formula; space group; functional; remark; ω_max(Γ) [cm-1]
LaPtSi; I41md; HSE12; without LO-TO splitting; 324